Computed values

Calculations on Bi2RuAlO6 (Fm-3m) with LDA yield a density of states N(E) averaged over approximately E_F ± 0.2 eV of 0.457 states/eV per atom.